Calculations on Ta2Fe3Co3 in P-4m2 with r2SCAN meta-GGA yield a volume of 13.0 Å³ per atom.

With HSE06 hybrid DFT, we obtain for tetragonal CdClF in P4/nmm, No. 129 a calculated least direct gap of 4.07 eV.

With an optimally tuned hybrid (PBE-based), we obtain for BaAg2GeS4 in I-42m a tuned share of exact exchange at short range of 28.3 % and a spread of the Wannier function that it's tuned on of 2.41 Å².

Calculations on SrTiF4 in I41/amd with r²SCAN+U yield a magnetic moment of 0.33 μB per atom.

With r²SCAN+rVV10, we obtain for tetragonal LiF·2H₂O in I-42d, No. 122 a magnetic moment of 0.00 μB per atom.

Calculations on FeB in I41/amd with r2SCAN meta-GGA yield a density of 6.78 g/cm³, an energy above competing phases of 8 meV/atom, a cohesive energy of 5.69 eV/atom and a states at Fermi level of 0.42 per eV per atom. Measurements on FeB (Pnma) find a density of 6.75 g/cm³.

Calculations on monoclinic CuZnBS₃ in Cc, No. 9 with HSE06 hybrid DFT yield a calculated band gap of 2.90 eV.

With DFT (PBE), we obtain for monoclinic BaB₄O₇ in C2, No. 5 a formation energy of -2.58 eV per atom.

With r²SCAN+U, we obtain for orthorhombic CrNbO₄ in Imma, No. 74 a magnetic moment of 0.00 μB per atom.

Calculations on monoclinic CoTeBr in C2/m, No. 12 with HSE06 hybrid DFT yield a calculated least direct gap of 1.80 eV.

With r2SCAN meta-GGA, we obtain for orthorhombic Mg₂HfSe₄ in Imma, No. 74 a volume of 24.8 Å³ per atom.

Calculations on orthorhombic EuBiO₂I in Cmcm, No. 63 with DFT (PBE) yield a volume of 23.2 Å³ per atom.

With HSEsol, we obtain for CsKAu2Cl6 in Cm a calculated least direct gap of 2.16 eV and a density of 4.28 g/cm³.

With r2SCAN meta-GGA, we obtain for tetragonal ThMn₂Be₂ in I4/mmm, No. 139 a formation energy of 0.04 eV per atom.

With r²SCAN+rVV10, we obtain for tetragonal Ni₅Be₃Bi₂ in P4/nmm, No. 129 a formation energy of -0.23 eV per atom.

With r2SCAN meta-GGA, we obtain for hexagonal ThMoPd₆ in P6₃/mmc, No. 194 a largest atomic moment of 2.12 μB, a magnetisation of 0.22 T, a size of the spin polarisation at Fermi level of 76 % and a lead of parallel spins over the best other order of 55.8 meV per magnetic atom.

Calculations on hexagonal YbOs₂ in P6₃/mmc, No. 194 (spin polarisation off) with r2SCAN meta-GGA yield a volume of 17.4 Å³ per atom.

With G₀W₀@r²SCAN, we obtain for triclinic BaGa₂SiSe₆ in P1, No. 1 a least direct gap by G0W0 from r2SCAN of 3.75 eV and an excess of the least direct gap over the band gap by G0W0 from r2SCAN of 0.18 eV. Experiment gives BaGa2SiSe6 (trigonal, R3) a band gap of 2.88 eV.

Calculations on ScNbOS2 in R-3m with r2SCAN meta-GGA yield a density of 4.46 g/cm³, an energy above competing phases of 73 meV/atom and a states at Fermi level of 0.07 per eV per atom.

With r²SCAN+U, we obtain for cubic BaSrNiPoO₆ in F-43m, No. 216 a magnetic moment of 0.00 μB per atom.

Calculations on EuTa4C2N3 in P63mc with r2SCAN meta-GGA yield a shear modulus of 167 GPa and a Young's modulus of 418 GPa.

Calculations on trigonal KPt₂Al₃ in P-3m1, No. 164 with r2SCAN meta-GGA yield a magnetic moment of 0.00 μB per atom.

With r²SCAN+rVV10, we obtain for monoclinic RbKPtC₂ in P2₁/m, No. 11 a bulk modulus of 44 GPa.

Calculations on triclinic LiMgCr₂O₇ in P1, No. 1 with r²SCAN+U yield a formation energy of -2.05 eV per atom.

With r²SCAN+rVV10, we obtain for cubic ordered Cs₀.₅K₀.₅Au in Fm-3m, No. 225 a magnetic moment of 0.00 μB per atom.

With r2SCAN meta-GGA, we obtain for hexagonal LiZrSn in P6₃/mmc, No. 194 a shear modulus of 64 GPa and a Young's modulus of 153 GPa.

With r²SCAN+D4, we obtain for orthorhombic Cu₂SO₄ in Fddd, No. 70 a magnetic moment of 0.00 μB per atom.

Calculations on CsGeBr3 in P212121 with HSE06 hybrid DFT yield a calculated band gap of 3.79 eV.

With rev-vdW-DF2, we obtain for monoclinic GeH₂Br₂ in C2/c, No. 15 a formation energy of -0.24 eV per atom.

With DFT (PBE), we obtain for Cu3S4 in P-4 a magnetic moment of 0.00 μB per atom.

With DFT (PBE), we obtain for Cr3Si-type Nb₃Os a shear modulus of 89.2 GPa and a Young's modulus of 237 GPa.

With r2SCAN meta-GGA, we obtain for Ta3CAs in Cmcm a volume of 14.7 Å³ per atom.